Simulation summary

Compound & Space group & System & Method & Remark & Surface energy [J/m2] & lab value \\
\hline
Mg5ZnO6(10-10) slab & #157 & film thickness 5.0 Å & rigid-ion Morse (force field) & - & 1.28 & - \\
Cs4PBr & R-3m & (11-20) surface, 6.2 Å film & DFT-r2SCAN & doubtful: it includes the strain energy of another functional's geometry & 0.12 & - \\
MgHgZnTe3 & P3m1 & (11-20) surface, 11.2 Å film & DFT-PBEsol & - & 0.26 & - \\
B4N3P(010) slab & #8 & film thickness 5.4 Å & MS2 & doubtful: it includes the strain energy of another functional's geometry & -0.83 & - \\
CoNiAl2(110) slab & #123 & film thickness 8.0 Å & DFT-PBEsol & - & 2.05 & - \\
PdAuCuSn2(11-20) slab & #156 & film thickness 6.7 Å & PET-OMAD-S (machine-learned potential) & - & 0.79 & - \\
delta-titanium mononitride(110) slab & - & film thickness 17.8 Å & DFT-PBEsol & - & 3.01 & - \\
CrCS(100) slab & #31 & film thickness 5.8 Å & DFT-PBEsol & doubtful & 0.77 & - \\
SrCo2As2(101) slab & #139 & film thickness 3.7 Å & DFT-PBE & - & 0.97 & - \\
Si2CGe(100) slab & #115 & film thickness 12.2 Å & DFT-r2SCAN & doubtful: it includes the strain energy of another functional's geometry & 0.73 & - \\
alpha-ZrSi & Pnma & (100) surface, 10.4 Å film & DFT-PBEsol & - & 2.59 & - \\
MnFePtGa(110) slab & #216 & film thickness 6.3 Å & DFT-PBEsol & doubtful: it includes the strain energy of another functional's geometry & 2.09 & - \\
rock salt lithium chloride(110) slab & #225 & film thickness 5.4 Å & rSCAN & doubtful: it includes the strain energy of another functional's geometry & 0.44 & - \\
PtNiGeSi(010) slab & #26 & film thickness 11.8 Å & DFT-PBEsol & - & 2.09 & - \\
ordered TiPtGe0.5Si0.5(11-20) slab & #160 & film thickness 8.3 Å & DFT-PBE & doubtful: it includes the strain energy of another functional's geometry & 2.05 & - \\
rhombohedral germanium monoselenide(11-20) slab & - & film thickness 7.8 Å & DFT-PBE & doubtful: it includes the strain energy of another functional's geometry & 0.29 & - \\
Ga2NP(11-20) slab & #160 & film thickness 3.5 Å & PET-MAD-S 1.6 (machine-learned potential) & - & 0.46 & - \\
TiGeSi(010) slab & #43 & film thickness 8.6 Å & DFT-PBEsol & - & 1.96 & - \\
fcc copper(110) slab & - & film thickness 5.0 Å & r²SCAN+rVV10 & - & 2.13 & Cu (Fm-3m): mean surface energy 1.65 J/m² (solid-vapour) \\
Al3As2Sb(010) slab & #44 & film thickness 18.8 Å & PBE+D3(BJ) & doubtful: it includes the strain energy of another functional's geometry & 0.94 & - \\
FeNiB2(010) slab & #11 & film thickness 6.0 Å & DFT-PBEsol & doubtful & 3.31 & - \\
SiSe2 & I-42d & (110) surface, 10.0 Å film & DFT-r2SCAN & doubtful: it includes the strain energy of another functional's geometry & 0.52 & - \\
ordered AlP0.5As0.5(11-20) slab & #160 & film thickness 9.9 Å & DFT (LDA) & doubtful: it includes the strain energy of another functional's geometry & 0.97 & - \\
ordered Ge0.5SiSn0.5C(010) slab & #8 & film thickness 5.2 Å & DFT-PBE & - & 1.33 & - \\
AgIn(11-20) slab & #156 & film thickness 7.8 Å & rSCAN & doubtful: it includes the strain energy of another functional's geometry & 0.46 & - \\
cubic zinc(II) selenide(110) slab & - & film thickness 11.8 Å & DFT-r2SCAN & doubtful: it includes the strain energy of another functional's geometry & 0.41 & surface energy 0.6 J/m² ((110) face, fracture energy, fracture experiments) \\
LiGe(110) slab & #88 & film thickness 10.5 Å & DFT-PBE & - & 0.53 & - \\
o-hafnium dioxide(010) slab & #29 & film thickness 15.0 Å & DFT-r2SCAN & - & 2.16 & - \\
Cd2SeTe & R3m & (11-20) surface, 4.5 Å film & optB88-vdW & doubtful: it includes the strain energy of another functional's geometry & 0.35 & - \\
HInO2(100) slab & #31 & film thickness 9.9 Å & DFT-PBE & doubtful: it includes the strain energy of another functional's geometry & 1.07 & - \\
CsCNS(100) slab & #62 & film thickness 15.9 Å & DFT-r2SCAN & - & 0.13 & - \\
Zn2As3I & C2/c & (001) surface, 3.9 Å film & MS2 & doubtful: it includes the strain energy of another functional's geometry & 0.37 & - \\